First-principles data

Formula & Space group & System & Method & Remark & Result & measured \\
\hline
NaHg2GaS4 & I-42m & - & BLYP & - & heat of formation -0.70 eV/atom & - \\
RbLiMgS2 & I-4m2 & - & DFT-PBEsol & - & calculated band gap 3.14 eV & - \\
SrMgAg2In2 & P-3m1 & - & DFT-PBEsol & - & incompressibility 50 GPa & - \\
SrLaAsS & R3m & - & DFT-PBEsol & - & heat of formation -1.79 eV/atom & - \\
NaLiZnTe2 & P3m1 & - & DFT-r2SCAN & - & harmonic average of the effective mass of holes over crystal directions 0.463 m_e & - \\
CaMnTe2O8 & C2/m & - & r²SCAN+rVV10 & - & CBM effective mass 1.36 m_e & - \\
RuAl5 & Pmmm & - & DFT-PBEsol & - & lowest q = 0 optical phonon frequency ν_opt (minus sign if imaginary) 131.5 cm-1 & - \\
TiGe & Cmcm & - & MACE-MPA-0 (machine-learned potential) & - & lowest q = 0 optical phonon frequency ν_opt (minus sign if imaginary) 111.8 cm-1 & - \\
Ga2AlB2As5 & Cm & - & DFT-PBEsol & without LO-TO splitting & ω_max(Γ) 601 cm-1 & - \\
RbLiMg3O4 & Cm & - & LAK & - & mean atomic volume 12.8 Å³/atom & - \\
K2Na2Cd4BiAs3 & I4mm & - & PET-OMat-S (machine-learned potential) & - & heat of formation -0.32 eV/atom & - \\
ZnAlBiTe & R3m & - & DFT-r2SCAN & without LO-TO splitting & ω_max(Γ) 303 cm-1 & - \\
YScV2O8 & I-4 & +1.5% biaxial strain in the (001) plane & DFT-r2SCAN & - & elastic strain energy 4.658 meV/atom; mean in-plane stress σ∥ (positive = tensile) 4.346 GPa & - \\
BaTa2O6 & P-31m & - & DFT-HSE06 & - & calculated direct band gap 5.525 eV & BaTa2O6 (tetragonal, P4/mbm): band gap 3.8 eV \\
SrMg2Ti2O7 & Imm2 & - & DFT-PBEsol & - & CBM effective mass 2.15 m_e & - \\
Cd3PI3 & Pm & - & DFT-PBEsol & without LO-TO splitting & ω_max(Γ) 343 cm-1 & - \\
B2 RhAl & - & -3% biaxial strain in the (110) plane & DFT-PBEsol & - & density of states within about 0.2 eV of the Fermi energy 0.306 states/eV per atom; mean magnitude of the group velocity on the Fermi surface 5.187 10⁵ m/s; elastic strain energy 33.06 meV/atom; mean in-plane stress σ∥ (positive = tensile) -14.40 GPa & - \\
MgCd2Hg2Se5 & I-4m2 & - & r²SCAN+SOC & - & mean atomic volume 28.5 Å³/atom & - \\
Al8As5Sb3 & R3m & - & DFT-PBEsol & - & harmonic average of the effective mass of holes over crystal directions 0.270 m_e; GH 34.45 GPa; isotropic Young's modulus in the Voigt–Reuss–Hill (VRH) scheme 87.50 GPa; elastic modulus C11 114.8 GPa; elastic modulus C12 39.46 GPa & - \\
Mo2Ru4IrAl & R-3m & - & DFT-HSE06 & - & calculated band gap 0.00 eV & - \\
BaMg2O3 & Immm & at 12 GPa & QSGW & - & calculated direct band gap 6.757 eV & - \\
LiScPtSn & F-43m & +2% biaxial strain in the (001) plane & DFT-HSE06 & - & calculated direct band gap 1.668 eV & - \\
AuCrO2 & Cmcm & - & SOGGA & - & maximum zone-centre vibrational frequency of the computational cell 647.2 cm-1; largest single-site spin moment (m_max) 2.652 μB & - \\
Cd2AgZn & P4mm & on the lattice of Au2AgZn & vdW-DF2 & doubtful & mean magnitude of the group velocity on the Fermi surface 10.85 10⁵ m/s & - \\
γ-MoC & - & +1% biaxial strain in the (0001) plane & PET-OMAD-S (machine-learned potential) & - & elastic strain energy 3.983 meV/atom; mean in-plane stress σ∥ (positive = tensile) 6.198 GPa & - \\
Ga2Te5 & Cmc21 & - & rVV10 & - & GH 11.87 GPa; isotropic Young's modulus in the Voigt–Reuss–Hill (VRH) scheme 30.20 GPa; ν (Hill average) 0.272 & - \\
Pt2Co5NiGe4 & Fmm2 & - & PBEsol+DMFT & - & max. long-lived d moment (PM state) 0.649 μB; largest instantaneous d-shell magnetic moment 1.518 μB; quasiparticle mass enhancement factor m*/mb 1.771 & - \\
VCu3 & Fm-3m & - & DFT-HSE06 & - & lowest q = 0 optical phonon frequency ν_opt (minus sign if imaginary) 176.3 cm-1 & - \\
SrRh2As2 & I4/mmm & - & DFT-r2SCAN & without LO-TO splitting & ω_max(Γ) 243 cm-1 & - \\
Ga2Al2As3Sb & Cmm2 & +1% uniaxial strain along [010] & DFT-HSE06 & - & cell length a 8.204 Å; length of lattice vector b 8.295 Å; c-axis lattice parameter 5.774 Å; density ρ 4.563 g/cm³; ⟨dNN⟩ 2.498 Å; shortest Sb–neighbor distance in the first coordination shell 2.595 Å & - \\
BaPdGa & P4/nmm & - & DFT-r2SCAN & - & lowest q = 0 optical phonon frequency ν_opt (minus sign if imaginary) 14.29 cm-1 & - \\
KLaSi2O6 & Fm-3m & - & BEEF-vdW & - & mean atomic volume 10.1 Å³/atom & - \\